1. trigonal Si6CGe5 in P3m1, (0001) plane strained biaxially by +1.5%: PET-MAD-S 1.6 (machine-learned potential) volume 19.9 Å³/atom
2. K2Li2AsBr in R3m, at 1 GPa: PBE+D4 volume 31.1 Å³/atom